Computed values

Compound; Space group; Case; Functional; Remark; Result; expt.
orthorhombic Ba2CuPdSn6; Amm2; -; SOGGA11; -; calculated VBM–CBM gap 0.00 eV; -
orthorhombic Ga2NbZr3; Fmm2; -; MACE-MPA-0 (machine-learned potential); -; heat of formation -0.41 eV atom⁻¹; -
monoclinic Ca2LiNaPSb; Pm; -; PET-MAD-S 1.6 (machine-learned potential); -; "modulus of rigidity (Hill average) 17.54 GPa; E_VRH 45.08 GPa; highest Gamma-point phonon wavenumber of the calculated cell 326.7 cm^-1; ν (Hill average) 0.285; polycrystalline longitudinal sound velocity 4.716 km s⁻¹; aggregate shear-wave velocity V_S 2.585 km s⁻¹"; -
2H-NbS2; P6_3/mmc; +2% uniaxial strain along [11-20]; rVV10; -; lowest zone-center optical phonon frequency (negative if imaginary) 32.41 cm^-1; -
n = 2 Ruddlesden–Popper O7Sr3Ti2; -; +1.6% biaxial strain in the (001) plane, other dimensions held; r2SCAN meta-GGA; without LO-TO splitting; highest optical phonon frequency at Γ 681 cm^-1; -
tetragonal As2Cd; I4_122; -; r2SCAN meta-GGA; -; "C33 92.01 GPa; C44 33.25 GPa; ν (Hill average) 0.289"; -
Sc2SnSe4; C2/m; -; HISS+SOC; -; calculated VBM–CBM gap 0.85 eV; -
monoclinic CO2; C2; -; HSE06 hybrid DFT; -; calculated VBM–CBM gap 10.10 eV; -
monoclinic MoPt2Se4Te2; C2/m; -; optPBE-vdW; -; heat of formation -0.23 eV atom⁻¹; -
GeNb3C3Sn; Pmm2; -; r2SCAN+rVV10; -; lowest zone-center optical phonon frequency (negative if imaginary) 39.12 cm^-1; -
rhombohedral I6In2LuRb; R3; -; DFT (PBEsol); without LO-TO splitting; highest optical phonon frequency at Γ 125 cm^-1; -
AgSbAsF12; P1; -; PET-MAD-S 1.6 (machine-learned potential); doubtful: it includes the strain energy of another functional's geometry; heat of formation -2.13 eV atom⁻¹; -
rhombohedral Ge8InMg3; R-3m; -; MACE-MPA-0 (machine-learned potential); -; heat of formation 0.01 eV atom⁻¹; -
orthorhombic CuO8PtRu2; Immm; -1.5% biaxial strain in the (100) plane, other dimensions held; r2SCAN+SOC; -; calculated VBM–CBM gap 0.00 eV; -
LuPt2Si2; I4/mmm; on the lattice of LuCr2Si2; HSEsol; -; calculated VBM–CBM gap 0.00 eV; -
tetragonal Ba2O5Sc2; P4/mmm; at 6 GPa; HSE06 hybrid DFT; without LO-TO splitting; highest optical phonon frequency at Γ 783 cm^-1; -
Mg2CdZnO4; Cm; +0.5% biaxial strain in the (001) plane; MACE-MPA-0+D3(BJ) (machine-learned potential); -; volume 13.0 Å3/atom; -
rhombohedral OSSc2; R-3m; -; DFT-LDA; -; heat of formation -2.68 eV atom⁻¹; -
monoclinic CoMnNi10; C2/m; -; PET-OMat-S (machine-learned potential); -; volume 10.9 Å3/atom; -
tetragonal O2YZr; P4/mmm; -; DFT (PBEsol); -; "near-Fermi-level density of states (DOS, window half-width ≈ 0.2 eV) 0.427 states/eV per atom; average electron speed at the Fermi level 6.552 10⁵ m/s; modulus of rigidity (Hill average) 60.16 GPa; E_VRH 163.1 GPa; C11 263.9 GPa; C12 231.3 GPa"; -
K2TlInCl8; I-4; -; DD-r2SCANH; -; calculated E_g^dir 5.896 eV; -
hexagonal HfZn2; P6/mmm; -; r2SCAN meta-GGA; -; "near-Fermi-level density of states (DOS, window half-width ≈ 0.2 eV) 0.556 states/eV per atom; average electron speed at the Fermi level 5.106 10⁵ m/s; direction-averaged Drude plasma frequency 4.845 eV; unscreened plasma energy in the basal plane 4.686 eV; ω_p ∥ c 5.150 eV; product of resistivity and electron mean free path, averaged over directions 11.24 10⁻¹⁶ Ω m²"; -
CaTe; F-43m; -; PET-OMat-S (machine-learned potential); -; "Tr(κ_L)/3 at 300 K 3.321 W/m·K; directionally averaged lattice thermal conductivity at 300 K without isotope scattering 3.376 W/m·K"; -
rhombohedral LaRhSi2; R-3m; -; HSE06 hybrid DFT; -; calculated VBM–CBM gap 0.00 eV; LaRhSi2 (oC16 (CeNiSi2 type), Cmcm): band gap = 0 eV (a metal, no gap)